Computed values

MgZnSe$_2$ (space group P$\bar{4}$m2, #115), substitutional Ge on the Se site, an ordered alloy
functional: DD-RSH-CAM
remark: this charge state isn't settled
Ge–Zn nearest-neighbour bond length for charge 0: 2.45 Å
distance of the Ge atom from the lattice site, charge 0: 0.20 Å
Ge–Zn nearest-neighbour bond length for charge -1: 2.39 Å
distance of the Ge atom from the lattice site, charge -1: 0.13 Å
Ge–Zn nearest-neighbour bond length for charge -2: 2.35 Å
distance of the Ge atom from the lattice site, charge -2: 0.11 Å